{"compound": "(110)-oriented beta-PtAl surface", "system": "6.6 Å film", "method": "optB88-vdW", "work function [eV]": 4.9}
{"compound": "KRbSn2O3", "space_group": "No. 166", "method": "HSE06@PBE", "calculated widest gap near the Fermi level [eV]": 1.746, "calculated gap between filled and empty levels [eV]": 1.746}
{"compound": "RhNiAs", "space_group": "P4/nmm", "system": "(100) surface, 7.1 Å film", "method": "PBEsol", "density of states within about 0.2 eV of the Fermi level [states/eV per atom]": 0.609}
{"compound": "Cd2SSe", "space_group": "No. 160", "system": "Se_S (q = 0), 28-atom cell, from the pure elements", "method": "MACE-MPA-0 (machine-learned potential)", "formation energy [eV]": 0.0}
{"compound": "Bi4Sb2Te9", "system": "Bi_Sb (q = 0) in a sheet, 30-atom cell", "method": "LDA", "calculated widest gap near the Fermi level [eV]": 0.719, "calculated gap between filled and empty levels [eV]": 0.719}
{"compound": "GeTe", "system": "(11-20)-oriented film, about 13 Å thick, with Sn for the outermost Ge", "method": "rev-vdW-DF2", "electron affinity [eV]": 4.1}
{"compound": "TiMoSi4", "space_group": "P2/c", "system": "(001) surface, 5.9 Å film", "method": "r2SCAN", "remark": "doubtful: it includes the strain energy of another functional's geometry", "surface energy [J/m²]": 1.9}
{"compound": "PtSn4", "space_group": "Ccce", "method": "PBE", "density of states within about 0.2 eV of the Fermi level [states/eV per atom]": 0.360}